{"compound": "wurtzite GaN", "space_group": "P63mc", "system": "In on Ga's site next to interstitial Ga, charge +1", "method": "r2SCAN", "q_Bader(N) for one atom 4.6 Å from the defect center [e]": -1.60}